First-principles data

PBEsol run on LaSnSbSe6 (space group P312) finished: lowest q = 0 optical phonon frequency ν_opt (minus sign if imaginary) = 20.72 cm-1
PET-OMat-S (machine-learned potential) run on Ti4PtLi (space group P4/mmm) finished: lowest q = 0 optical phonon frequency ν_opt (minus sign if imaginary) = 103.8 cm-1
HSE06 run on CaSnP2O8 (space group C2/m) finished: lowest q = 0 optical phonon frequency ν_opt (minus sign if imaginary) = 48.75 cm-1
PET-OMAD-S (machine-learned potential) run on Ru2PtAl3 (space group Cmmm), at a pressure of 1.5 GPa finished: lowest q = 0 optical phonon frequency ν_opt (minus sign if imaginary) = 115.6 cm-1